- AlB2BiO6 (space group P6_3/m): r²SCAN formation energy from the elements -2.46 eV atom⁻¹
- In2N3Ti4 (space group R-3m): r²SCAN crystallographic density Dx 6.50 g/cc, atomisation energy per atom 5.59 eV atom⁻¹, N(EF) 0.371 per eV per atom
- CaSbSc (space group P4/nmm): PBEsol, with faces that a learned potential relaxed and DFT didn't 5 nm particle formation energy from slabs optimized with a machine learning potential rather than DFT -0.676 eV atom⁻¹
- LaMn8O48Se8Sr7 (space group P1): r²SCAN+U shear modulus 58 GPa, Young's modulus E 150 GPa
- AlCuNb2Zn2 (space group Cmcm): r²SCAN volume per atom 14.6 A^3/atom
- Be4O7Zn3 (space group P6_3): r²SCAN formation energy from the elements -2.34 eV atom⁻¹
- Fe5Ni4 (space group C2/m): r²SCAN largest local moment 2.99 μ_B, magnetisation μ0M 1.93 T, Fermi-level spin polarization magnitude 61 %, min(E_non-FM) − EFM 50 meV per magnetic atom
- Ge4SiTeY6 (space group Cmcm): r²SCAN volume per atom 23.7 A^3/atom
- Pt2SbSn (space group Pmmn): r²SCAN bulk elastic modulus 142 GPa
- C6NbTa5 (space group C2/m), (10-1) facet: r²SCAN E_surf 1.69 J m⁻²
- Hf3InNi3Pt9 (space group P-6m2): r²SCAN (remark: the magnetic order is undecided) largest local moment 0.35 μ_B, magnetisation μ0M 0.04 T, Fermi-level spin polarization magnitude 72 %, min(E_non-FM) − EFM 4 meV per magnetic atom
- Cs3Pd4Sn2 (space group Fmmm): r²SCAN+rVV10 volume per atom 40.4 A^3/atom
- Al3C5Zr3 (space group P6_3/mmc): r²SCAN magnetic moment per atom 0.00 μ_B/atom
- H2S2Zn (space group Fdd2), (010) facet: r²SCAN E_vac − E_VBM 6.83 eV
- Mn2Ti2F15 (space group P21), (102) surface: r²SCAN+U+rVV10 E_surf 0.17 J m⁻²
- Co3Fe4Si (space group R-3m): r²SCAN bulk elastic modulus 199 GPa
- Hf18Te17 (space group P4mm): r²SCAN+D3 magnetic moment per atom 0.00 μ_B/atom
- 3R-NbS2: vdW-DF-cx energy barrier for interlayer sliding 1.54 meV Å⁻², sliding barrier ΔE_slide (larger value if there are two inequivalent gaps) 1.54 meV Å⁻²
- GaZr6N4 (space group Cmcm): r²SCAN formation energy from the elements -1.56 eV atom⁻¹
- Cu3Mg8O12Sb (space group P-31m): HSEsol calculated Eg^SOC 2.79 eV, crystallographic density Dx 4.12 g/cc, E_hull (compound itself excluded from the hull) 37 meV/atom
- MgP2 (space group P4_12_12): r²SCAN lowest hole effective mass in any crystal direction 1.36 m0, hole effective mass in the heaviest direction 1.77 m0, hole density-of-states effective mass 3.91 m0, energy separation between the highest and second-highest valence bands at the VBM k-point 0.23 eV, smallest energy separation to the next band among states near the valence band maximum 0.00 eV, splitting between the spin-up and spin-down valence band maxima 0.00 eV
- In4P3Sb (space group P-43m): r²SCAN+rVV10, with faces that a learned potential relaxed and DFT didn't 5 nm particle formation energy from slabs optimized with a machine learning potential rather than DFT -0.100 eV atom⁻¹
- BaGeLa2Se2 (space group Cmcm), (010) facet: r²SCAN+rVV10 E_surf 0.42 J m⁻²
- Co3FeGe2Ti2 (space group Pn-3m): r²SCAN crystallographic density Dx 8.06 g/cc, E_hull (compound itself excluded from the hull) 57 meV/atom, atomisation energy per atom 4.93 eV atom⁻¹, N(EF) 0.23 per eV per atom
- calcite-type BInO3 (space group R-3c): an optimally tuned hybrid (PBE-based) tuned short-range Fock exchange fraction α 29.5 %, WF spread Ω for the orbital used to tune the hybrid 0.97 Å²
- La6SnTe7 (space group P2_1): r²SCAN+rVV10 bulk elastic modulus 55 GPa
- AsSi (space group R3m): HSE06+D3 formation energy from the elements -0.07 eV atom⁻¹
- Ir2Se3Te3 (space group R-3), (02-21) facet: r²SCAN+rVV10 E_surf 0.18 J m⁻²
- Nb2InC MAX phase (space group P63/mmc), (0001) surface: r²SCAN (remark: on the Nb side of (0001), next to Nb) r2SCAN dissociative adsorption energy of H2O (adjacent fragments) -2.70 eV
- NSc2 (space group I4/m), He_i defect: r²SCAN binding energy for single-He insertion -0.67 eV, lattice volume expansion due to a single helium interstitial 3.5 Å^3, change in total cell magnetisation on addition of one helium atom 0.01 μ_B
- NbTe (space group P-6m2): r²SCAN+rVV10 volume per atom 21.4 A^3/atom
- Si (space group P-3m1): HSE calculated minimum direct energy gap 0.92 eV; vs experimental value: Si (phase not stated): smallest direct gap = 3.4 eV (4.2 K, at Γ point)